DFT results

r2SCAN predicts that HfIr₃B (Pm-3m) has a ρ of 17.97 g/cm^3, an energy relative to competing phases of 209 meV per atom, a cohesive energy of 7.42 eV atom⁻¹ and a total DOS at the Fermi energy of 0.07 per eV per atom.
r2SCAN predicts that LaOsSi₃ (I4mm) has a ρ of 7.48 g/cm^3, an energy relative to competing phases of 2 meV per atom, a cohesive energy of 5.86 eV atom⁻¹ and a total DOS at the Fermi energy of 0.37 per eV per atom.